{"compound": "amorphous InGaZnO4", "system": "O atom (bonded to 1 In, 1 Ga and 2 Zn; to 2 In, 1 Ga and 2 Zn without the defect; 3.16 Å from the defect) at an O vacancy (charge 0; the missing O was bonded to 2 In, 1 Ga and 1 Zn; nearest metals In at 2.0 Å, In at 2.1 Å, Ga at 2.4 Å, Zn at 2.4 Å and In at 3.2 Å)", "method": "LAK on r2SCAN geometries", "remark": "such values missed their lab check; a learned potential made the glass", "quadrupole coupling C_Q of ¹⁷O [MHz]": -2.25}